DFT results

We ran DFT-r2SCAN on a Zn atom (bonded to 4 O; 3.67 Å from the defect) at interstitial H (charge +1; as a hydroxyl; nearest metals In at 2.6 Å, In at 2.6 Å, Zn at 3.7 Å, Zn at 3.7 Å and Zn at 3.8 Å) in reduced-density amorphous InGaZnO4 (ρ = 4.75 g cm⁻³) (remark: not checked against measurements; a learned potential made the glass; without the cell's charged background, about 0.2 eV higher per unit of positive charge; with the core hole its sign may differ) and found that its initial-state ΔBE(Zn 1s) vs. the Zn mean in the defect-free film is -0.38 eV and its initial-state ΔBE(Zn 1s) vs. the same atom without the defect is -0.10 eV. When a Zn atom (bonded to 5 O; to 4 O without the defect; 3.47 Å from the defect) at interstitial H (charge -1; as a hydroxyl; nearest metals Ga at 2.3 Å, Zn at 2.4 Å, Ga at 2.7 Å, Ga at 2.8 Å and Zn at 2.9 Å) in non-crystalline Ga-Zn oxide of metal composition Ga:Zn = 1:2 is calculated with DFT-r2SCAN (remark: not checked against measurements; a learned potential made the glass; metals trap two of the electrons, and in HSE06 such forms are almost never as stable as charge +1; without the cell's charged background, about 0.2 eV higher per unit of positive charge; with the core hole its sign may differ), the initial-state ΔBE(Zn 1s) vs. the Zn mean in the defect-free film is 0.24 eV and the initial-state ΔBE(Zn 1s) vs. the same atom without the defect is -0.05 eV. When a Zn atom (bonded to 4 O; 3.82 Å from the defect) at an O vacancy (charge 0; the missing O was bonded to 1 In, 2 Ga and 1 Zn; nearest metals In at 1.4 Å, Ga at 1.8 Å, Zn at 2.5 Å, Ga at 2.5 Å and Ga at 3.5 Å) in a-In–Ga–Zn–O with cation ratio In:Ga:Zn = 1:2:1 is calculated with DFT-r2SCAN (remark: not checked against measurements; a learned potential made the glass; with the core hole its sign may differ), the initial-state ΔBE(Zn 1s) vs. the Zn mean in the defect-free film is 0.26 eV and the initial-state ΔBE(Zn 1s) vs. the same atom without the defect is 0.10 eV. We ran DFT-r2SCAN on a Zn atom (bonded to 4 O; 3.31 Å from the defect) at an O vacancy holding one H (charge -1; as H on metal; the missing O was bonded to 2 In, 1 Ga and 1 Zn; nearest metals Ga at 2.0 Å, In at 2.2 Å, In at 2.2 Å, Zn at 2.3 Å and In at 3.4 Å) in a-In–Ga–Zn–O with cation ratio In:Ga:Zn = 5:1:3 (remark: not checked against measurements; a learned potential made the glass; it may ionize in a larger cell; metals trap two of the electrons, and in HSE06 such forms are almost never as stable as charge +1; without the cell's charged background, about 0.2 eV higher per unit of positive charge; with the core hole its sign may differ) and found that its initial-state ΔBE(Zn 1s) vs. the Zn mean in the defect-free film is -0.38 eV and its initial-state ΔBE(Zn 1s) vs. the same atom without the defect is -0.35 eV.